Computed values

r2SCAN gives Hf4NiIr [I422] a mass per unit volume of 14.30 g/cc, an energy above the lowest-energy combination of other phases of 44 meV per atom, an atomisation energy per atom of 6.78 eV per atom and a DOS at the Fermi level of 1.25 per eV per atom.
r²SCAN+U predicts that K2V3O8 fresnoite has a mass per unit volume of 2.87 g/cc and an energy above the lowest-energy combination of other phases of -16 meV per atom.